DFT results

| Formula | Symmetry | Case | Method | Remark | Result |
|---|---|---|---|---|---|
| hydroxylated hexagonal La₂O₃(0001) surface with 10.0 OH/nm² | - | reaction O-H* + LaCp3 → O-La(C5H5)2* + CpH (first ligand exchange), in-plane supercell area 1.20 nm² | r2SCAN+rVV10 | - | TS distance between the H and C atoms that become bonded 1.29 Å; TS distance between the La and O atoms that become bonded 2.54 Å; d(O–H) at the TS (bond cleaved) 1.38 Å; length of the shortest of 5 scissile La–C bonds in the TS geometry 3.17 Å; length of the longest of 5 scissile La–C bonds in the TS geometry 4.76 Å; minimum possible magnitude of the imaginary frequency at the saddle point 778 cm-1 |
| the reaction Ir(EtCp)(cod)* → Ir(cod)* + (EtCp)* on Ir(111) precovered with 5.6 CO per nm² | - | 1.61 nm² cell, cod: 1,5-cyclooctadiene | rev-vdW-DF2 | the barrier may be too high, as the path starts above the reactants' lowest state; DFT didn't follow the whole path | Ir–C distance in the transition state, breaking bond 2.39 Å; transition-state imaginary-mode wavenumber with immobile slab atoms, sign dropped 93 cm-1; total net Bader charge of the adsorbed species in the TS geometry 0.51 e; ZPE correction to E_a,fwd -0.07 eV |
| AlN(10-10) fully covered with Al-OH and N-H groups (one OH per top Al, one H per top N) | - | C atom (in C8H25HfN4; bonded to 3 H and N; one of 8 alike) of reacted Hf(NMe2)4 (split into C6H18HfN3 (on O) and C2H7N (with H from the slab, with no bond to the surface)), surface coverage 1.08 nm⁻² | PBEsol ΔSCF on r2SCAN+rVV10 geometries | its lab check passed, but had no case like this; the surface is metastable, as it has a lower form; other products may be lower | C 1s core-level binding energy (CLBE, from the surface's pre-adsorption vacuum level, aligned to one measured peak) 289.84 eV |
| amorphous Ga-Zn oxide (Ga:Zn = 1:5) | - | O atom (bonded to 1 Ga and 2 Zn; to 1 Ga and 3 Zn without the defect; 2.85 Å from the defect) at an O vacancy holding two H (charge 0; as two H on metals; the missing O was bonded to 1 Ga and 3 Zn; nearest metals Ga at 1.8 Å, Zn at 2.0 Å, Zn at 2.7 Å, Zn at 2.8 Å and Zn at 3.1 Å) | r2SCAN | not checked against measurements; a learned potential made the glass; with the core hole its sign may differ | O 1s binding energy shift without final-state effects, relative to the O average in the defect-free film -0.21 eV; initial-state ΔBE(O 1s) vs. the same atom without the defect -0.09 eV |
| In-Ga-Zn oxide (amorphous, 2:3:1 metal atomic ratio) | - | In atom (bonded to 5 O; 3.87 Å from the defect) at an O vacancy holding one H (charge -1; as H on metal; the missing O was bonded to 2 In, 1 Ga and 1 Zn; nearest metals In at 2.1 Å, Zn at 2.1 Å, Ga at 2.3 Å, In at 2.9 Å and Ga at 3.4 Å) | HSE06 on r2SCAN geometries | such values missed their lab check, which had only other elements; a learned potential made the glass; it may ionize in a larger cell; metals trap two of the electrons, and in HSE06 such forms are almost never as stable as charge +1 | ¹¹⁵In nuclear quadrupole coupling constant (C_Q) 204 MHz |
| an intermediate of the gas-phase ligand exchange IrF6 + Al(N(CH3)2)3 → Ir(N(CH3)2)F5 + Al(N(CH3)2)2F | - | quartet, whose only reacting bonds are the old Al-N and the new Al-F | ωB97M-V//ωB97X-D3(BJ) | not checked against measurements; spin-contaminated; strong spin-orbit coupling is left out | H_rel (298 K, separated reactants as zero) -468.4 kJ/mol |
| first transition state in the aqueous cleavage of the Si-H bond of Si(SiH3)3-H (a cluster model of silicon) by HF2⁻ | - | 6 further explicit waters, etchant at 1 mol/L, associative path; at this point: Si-F forms | ωB97M-V/SMD//B3LYP-D4 | - | Wiberg bond order between the central Si and the leaving H 0.93; partial charge on the central Si from IAO population analysis 0.24 e; IAO charge on the leaving H -0.13 e; Wiberg index of the developing Si···F bond 0.17 |
| clean silver (111) surface | - | ordered monolayer of the alcohol C4H10O (R-OH → RO* + ½ H2, R = butyl), 5.56 × 10¹⁴ molecules/cm², 2 per cell | r2SCAN+rVV10 on rev-vdW-DF2 geometries | this kind of calculation missed its lab check; such changes were mostly too negative | work function change upon coating -0.58 eV |
| amorphous indium gallium oxide with an atomic In:Ga ratio of 1:5 | - | Ga atom (bonded to 4 O; 3.23 Å from the defect) at interstitial H (charge -1; as a hydroxyl; nearest metals Ga at 2.3 Å, Ga at 2.7 Å, Ga at 2.7 Å, Ga at 2.7 Å and In at 2.8 Å) | LAK on r2SCAN geometries | such values missed their lab check; a learned potential made the glass; metals trap two of the electrons, and in HSE06 such forms are almost never as stable as charge +1; includes a lasting rearrangement of the glass | ⁷¹Ga C_Q 14.3 MHz |
| porous organosilicate glass (SiCOH) with a CH3:Si ratio of 2:3 (Si₂₇C₁₈O₄₅H₅₄ model) | - | reaction Si-CH3 + H2S → Si-SH + CH4 of one molecule with one Si-CH3 bond, lowest value found among bonds of this type | r2SCAN on r2SCAN+rVV10 geometries | the same calculation in r2SCAN+rVV10 missed its lab check on reaction energies; the glass is a bond-switching model | final-state energy relative to the free reactant molecule and pristine glass (by-product in the gas phase, negative if exoergic) -0.69 eV |
| Sn-O bond breaking in Sn(CH₃)₂(OH)-OSn(OH)₂CH₃ by aqueous HF₂⁻, as a cluster model of a tin-oxo resist | - | 3 extra explicit H2O, [etchant] = 1 M, incoming ligand coordinates to the metal first | ωB97M-V/SMD//B3LYP-D4 | this method missed its lab check; includes the metal's uptake of water; the metal may hold too few waters; forms with a further bridge, which can be much lower, were left out | electronic energy of the post-reactive complex measured from the reactants at infinite separation -103.8 kJ/mol |
| polar orthorhombic (Pca21) HfO2 with Gd on 12.5% of the cation sites and compensating vacancies on 3.12% of the O sites | - | (111) film at +2% biaxial strain, one quasi-random Hf28Gd4O62 cell, uniform polarization reversal with oxygen crossing the cation planes, through Pbcm | r2SCAN | not checked against measurements | ferroelectric switching barrier 193.1 meV per formula unit; energy difference between the reversed and initial states at fixed dopant positions 26.9 meV per formula unit; P_s = ΔP/2 along the c axis 75.4 μC/cm2 |
| amorphous indium gallium oxide with an atomic In:Ga ratio of 1:2 | - | O atom (neighbours Ga at 1.81 Å (which has 4 O), Ga at 1.87 Å (4 O), In at 2.20 Å (6 O)), quenched structure 6, no defects | LAK ΔSCF on r2SCAN geometries | not checked against measurements; a learned potential made the glass | O 1s core-level binding energy shift relative to the O average in the defect-free film 0.17 eV |
| the reaction CH3CH2I* → C2H5* + I* on Mo(110) precovered with 1.7 PhEt per nm² | - | 1.75 nm² cell, PhEt: ethylbenzene | optB88-vdW//rev-vdW-DF2 | the same calculation in rev-vdW-DF2 missed its lab check on clean surfaces' barriers; a structure isn't fully relaxed; the search may have missed a lower arrangement of the layer | activation barrier relative to the adsorbed reactant 0.26 eV; reverse reaction barrier with respect to separately adsorbed products 2.20 eV |
| a Ga vacancy near the interface of pseudomorphic Al0.25Ga0.75N on GaN(0001) | - | 3.6 Å into the GaN from interface 1, the Ga face, (0001), of GaN against Al0.25Ga0.75N, at a site bonded to 4 N | HSE06 | one site in one model; a metastable level; a broken-symmetry spin state; this method missed its lab check | +1/0 trap level above the GaN valence band edge 0.72 eV; (+1/0) charge transition level below the CBM of GaN 2.49 eV; +1/0 trap level above the Al₀.₂₅Ga₀.₇₅N valence band edge 0.96 eV; (+1/0) charge transition level below the CBM of Al₀.₂₅Ga₀.₇₅N 2.75 eV |
| O vacancy close to the Ge(001)/GeO₂ interface | - | 0.9 Å from interface 2 in a-GeO₂, coordinated by 2 Ge | HSE06 | one site in one model; this method missed its lab check | effective correlation energy U (negative for negative-U behavior), charge state +1 -1.61 eV; effective correlation energy U (negative for negative-U behavior), charge state 0 3.68 eV; effective correlation energy U (negative for negative-U behavior), charge state -1 -1.29 eV |
| α-cristobalite SiO2(101) with 4.9 single silanols per nm² | - | band of the bend of OH bonded to Si (mixed with the Si-O stretch of OH bonded to Si; motion of the slab's own bonds; the higher in wavenumber of 2 such; 4 modes per cell), 1.6 nm² cell | PBEsol | such values missed their lab check in r2SCAN+rVV10 | intensity-weighted band center in the harmonic approximation 993 cm-1 |
| CH on NbSi₂(10-12) with Si termination and an Cl precoverage of 3.9 per nm² | - | slab cell with a surface area of 1.53 nm² | rev-vdW-DF2 | - | Bader net charge Q_ads -1.71 e; adsorption-induced work function shift Δφ -0.08 eV; highest unscaled harmonic adsorbate frequency ω_max 3058 cm-1 |
| clean tantalum (110) surface | - | ordered monolayer of the sulfonic acid C6H6O3S (R-SO3H → RSO3* + ½ H2, R = phenyl), 4.35 × 10¹⁴ molecules/cm², 2 per cell | r2SCAN+rVV10 on rev-vdW-DF2 geometries | not checked against measurements | reaction energy per molecule relative to the uncoated surface and gas-phase molecules (negative = favorable) -3.13 eV; Φ_bare 5.00 eV |
| ZrB2 | P6/mmm | (11-20) surface, AlB2-type structure, 15.8 Å slab, relaxed in the 1×1 cell, cut between atomic planes 1.58 Å apart, with Zr and B outermost on both sides, for the B atom 0.16 Å below the outermost atom | r2SCAN | - | z − z_bulk (z along the outward surface normal) -0.09 Å; displacement parallel to the surface from the ideal bulk site 0.06 Å; QTAIM atomic charge -0.84 e; minimum B-B distance 1.708 Å |
| amorphous In-Ga-Zn oxide (In:Ga:Zn = 1:1:2) | - | defect-free | r2SCAN with semicore states | such values missed their lab check; a learned potential made the glass | ¹⁷O NMR quadrupolar coupling C_Q (mean absolute value, averaged over 8 melt-quench models) 3.51 MHz; lower end of the range of mean ¹⁷O C_Q magnitudes across 8 quenched samples 3.29 MHz; mean absolute C_Q(¹⁷O), max. of 8 quenched samples 3.67 MHz; 1σ sample-to-sample spread in the mean absolute ¹⁷O quadrupolar coupling constant C_Q across 8 quenched samples 0.11 MHz; mean magnitude of the ⁶⁷Zn nuclear quadrupole coupling constant C_Q, averaged over 8 quenched samples 23.2 MHz; lowest average absolute ⁶⁷Zn quadrupole coupling constant C_Q of 8 quenched models 20.7 MHz |
| In-Ga-Zn oxide (amorphous, 1:4:1 metal atomic ratio) | - | O atom (neighbours Ga at 1.85 Å (which has 4 O), Zn at 1.98 Å (4 O), In at 2.11 Å (6 O); 2.54 Å from the defect) at an O vacancy holding one H (charge +1; as H on metal; the missing O was bonded to 2 Ga and 1 Zn; nearest metals Ga at 1.9 Å, Ga at 1.9 Å, Zn at 2.3 Å, Zn at 3.6 Å and Zn at 3.7 Å) | LAK on r2SCAN geometries | such values missed their lab check; a learned potential made the glass | C_Q (e²qQ/h) of ¹⁷O 4.47 MHz; asymmetry parameter of the nuclear quadrupole interaction 0.84 |
| HfO2 | Pca21 | Sr on Hf's site next to interstitial H, charge 0, spin 1/2, about C1 symmetry, nucleus: O with 1 O at 2.06 Å, 2 Hf at 2.08 to 2.09 Å and 1 Sr at 2.32 Å, with the most spin | DD-PBE0 on HSE06 geometries | this charge is never the stable one; the electron may be partly the host's own | a_iso(¹⁷O) -53.7 MHz; anisotropic ¹⁷O hyperfine coupling constant b (A∥ = a + 2b) -95.0 MHz; ¹⁷O C_Q -9.64 MHz; Voronoi spin population of the atom 0.584 electrons |
| the reaction AlFI* → AlI* + F* on Al-terminated NiAl(100) | - | - | RPBE//rev-vdW-DF2 | this method puts whole depositions too far uphill | reaction energy relative to isolated adsorbed species, without coadsorbate interactions -0.66 eV |